compound; space group; case; measured; functional; remark; result
monoclinic Dy2Ru2Sn; C2/c; -; -; r²SCAN; 4f levels left out; calculated band-gap energy 0.0 eV
Ni3Sn-type MoRh3; -; elements: metals; -; r²SCAN; -; lowest E_f (antisite pair) 1.00 eV
rhombohedral YScNb18V18C38; R-3; -; -; r²SCAN; -; V/N 10 Å^3/atom
Nb; Pm-3n; -; Nb (Im-3m): mean surface energy 2.1 J/m² (high temperature, printed temperature unit doubtful); r²SCAN; -; "weighted surface energy of the Wulff shape 2.18 J/m²; Wulff shape flatness 1; crystal elongation from the Wulff construction 1; Wadell sphericity of the Wulff polyhedron 0.98; 5 nm particle formation energy 0.411 eV atom⁻¹"